Simulation summary

Compound	Case	Theory	Mass-weighted displacement ΔQ between charge states +2 and +1 [amu^½ Å]	ΔR_max between charge states +2 and +1 [Å]
Si	Mn interstitial defect (Mn_{i}), net spin 5 μB at charge +2 and 4 μB at charge +1	HISS	0.92	0.08